Computed values

[r²SCAN] TiZrSr2O6 in Fm-3m: formation energy = -3.5 eV/atom
[PBEsol] CuCa2 in Pnma: formation energy = -0.1 eV/atom
[MACE-MPA-0 (machine-learned potential)] CdZn2Hg3S3Se3 in P31m: formation energy = -0.4 eV/atom
[MS2] Mg4Li4AsP3 in P-43m (remark: doubtful: it includes the strain energy of another functional's geometry): formation energy = -0.8 eV/atom